Task: estimate the HSE06 result for ScIn3Si4O14 (R-3m) (remark: doubtful: it includes the strain energy of another functional's geometry).
Answer: energy relative to the composition-weighted average of In₂Si₂O₇ and Sc₂Si₂O₇ in their Fd3̄m forms 6.24 meV per atom